| compound | space group | system | functional | remark | result |
|---|---|---|---|---|---|
| tetragonal ordered CdS<sub>0.25</sub>Se<sub>0.75</sub> | P4/mmm, No. 123 | - | rev-vdW-DF2 | doubtful | density of states within about 0.2 eV of the Fermi energy 0.155 states/eV per atom |
| Cd3ZnO4 | Pm-3m | - | GGA-PBE | doubtful | density of states within about 0.2 eV of the Fermi energy 0.047 states/eV per atom |
| hexagonal NbMoS<sub>4</sub> | P-6m2, No. 187 | - | r2SCAN+rVV10 | - | density of states within about 0.2 eV of the Fermi energy 0.425 states/eV per atom |
| Pb2NbTiO6 | P4/mmm | +3.6% biaxial strain in the (110) plane, other dimensions held | LDA | doubtful: the k-mesh, or the interpolation on it, may be too coarse | density of states within about 0.2 eV of the Fermi energy 0.257 states/eV per atom |
| rhombohedral ZrNbBSi | R3m, No. 160 | - | GGA-PBEsol | - | density of states within about 0.2 eV of the Fermi energy 0.371 states/eV per atom; mean Fermi velocity ⟨v<sub>F</sub>⟩ 3.909 10⁵ m/s |
| trigonal VSiC<sub>2</sub> | P3m1, No. 156 | in the WSiC<sub>2</sub> lattice | LDA | - | density of states within about 0.2 eV of the Fermi energy 0.333 states/eV per atom |
| Ga2SeTe2 | - | sheet, on the lattice of Sb2SeTe2 | RPBE | doubtful | density of states within about 0.2 eV of the Fermi energy 0.580 states/eV per atom |
| TaSnSe<sub>4</sub> | - | 2D sheet | AM05 | - | density of states within about 0.2 eV of the Fermi energy 0.440 states/eV per atom |
| Ag2NiSn | Pmmn | - | GGA-PBEsol | - | density of states within about 0.2 eV of the Fermi energy 0.423 states/eV per atom |
| Nb2GeSn | P-6m2 | - | GGA-PBE | - | density of states within about 0.2 eV of the Fermi energy 0.656 states/eV per atom; mean Fermi velocity ⟨v<sub>F</sub>⟩ 3.406 10⁵ m/s |
| TaS<sub>2</sub> | - | 2D sheet | r²SCAN | - | density of states within about 0.2 eV of the Fermi energy 0.505 states/eV per atom |
| monoclinic Pb<sub>2</sub>LaPS<sub>6</sub> | C2/m, No. 12 | - | GGA-PBE | doubtful: the average over energy may be far from the value at the Fermi level itself, and can even change the other way | density of states within about 0.2 eV of the Fermi energy 0.189 states/eV per atom |
| rhombohedral TaTi<sub>4</sub>C<sub>5</sub> | R-3m, No. 166 | - | GGA-PBEsol | - | density of states within about 0.2 eV of the Fermi energy 0.220 states/eV per atom |
| orthorhombic VTa<sub>2</sub>NbC<sub>4</sub> | Pmm2, No. 25 | -2.25% [100] uniaxial strain | GGA-PBEsol | doubtful: the average over energy may be far from the value at the Fermi level itself, and can even change the other way | density of states within about 0.2 eV of the Fermi energy 0.394 states/eV per atom |
| orthorhombic HfGeSi | Fdd2, No. 43 | P = 1.5 GPa | LDA | - | density of states within about 0.2 eV of the Fermi energy 0.317 states/eV per atom |
| orthorhombic SnSi<sub>2</sub>CGe<sub>2</sub> | Imm2, No. 44 | under biaxial strain of +2.4% in the (010) plane | PW91 | - | density of states within about 0.2 eV of the Fermi energy 0.023 states/eV per atom |